First-principles data

Formula & Space group & System & Method & Remark & Result \\
\hline
YFe2B2 & #139 & - & DFT (r2SCAN) & - & formation energy per atom -0.35 eV per atom \\
Ti4CN2(001) & #63 & - & DFT (r2SCAN) & - & E_surf 2.06 J m⁻² \\
CdTi2O5 & #63 & - & derived from a search for surface states (r2SCAN) & may differ on a face or cut of like energy & semi-local surface gap normalised to the bulk value, Eg,surf/Eg,bulk 90 % \\
Zn3Ni36RhO40 & #2 & - & r2SCANh & - & ρ_calc 6.95 g/cc; E_compound − E_competing phases 31 meV/atom \\
Ta24W7Co & #69 & - & DFT (r2SCAN) & - & average volume per atom 17.3 Å³ per atom \\
ZnBeTe2 & #115 & - & hybrid DFT (HSE06) & - & theoretical band gap Eg 2.54 eV \\
SrMg3Zn12S16(110) & #217 & - & DFT (r2SCAN) & - & E_surf 0.47 J m⁻² \\
NbRu2Be(110) & #225 & - & DFT (r2SCAN) & - & vacuum work function 4.54 eV \\
MnP2O7 & #176 & - & r2SCAN+U & - & shear modulus 59 GPa; Young's modulus of elasticity 143 GPa \\
14H-SiC & #156 & - & a search for surface states (r2SCAN) & may differ on a face or cut of like energy & semilocal-DFT surface bandgap 0.99 eV \\
Mg5Te4Se & I-4 & - & r2SCAN+rVV10 & - & magnetization M 0.00 μB/atom \\
Zr6ZnN & #2 & - & DFT (r2SCAN) & - & formation energy per atom -0.52 eV per atom \\
AgCuGa2O4(21-30) & #187 & - & r2SCAN+rVV10 & - & E_surf 1.32 J m⁻² \\
Cu4Ge & #87 & - & DFT (r2SCAN) & - & bulk modulus 148 GPa \\
Ba7Hg31 & #187 & - & DFT (r2SCAN) & - & magnetization M 0.00 μB/atom \\
Zr3NiO & #63 & - & r2SCAN+rVV10 & - & magnetization M 0.00 μB/atom \\
NbNiOs & P63/mmc & - & DFT (r2SCAN) & - & magnetization M 0.00 μB/atom \\
cubic perovskite BaNbO3 & Pm-3m & species: O2 & DFT (r2SCAN) & - & −ΔE_rxn for O2 uptake 7.95 eV per molecule; O2 uptake by weight in the first reaction step 1.4 % \\
AgFe2Mo3O12 & #2 & - & r2SCAN+U & - & bulk modulus 51 GPa \\
Sc5Sb4Se & #71 & - & r2SCAN+rVV10 & - & elongation ratio of the Wulff shape 1.01; equilibrium morphology flatness 1.004; Wulff-averaged surface energy 0.69 J m⁻²; energy of formation of a 5 nm nanocrystal -1.119 eV per atom; equilibrium morphology sphericity 0.81 \\
PbMg24Ni7O32 & #221 & - & r2SCAN+U & - & ρ_calc 4.64 g/cc; E_compound − E_competing phases 60 meV/atom \\
Pd7InGe2(114) & #139 & - & DFT (r2SCAN) & - & E_surf 1.33 J m⁻² \\
Hf2InGa2(201) & #127 & - & DFT (r2SCAN) & - & E_surf 1.31 J m⁻² \\
Y7V8SbO32 & I-4 & (001) surface & DFT (r2SCAN) & - & E_surf 0.70 J m⁻² \\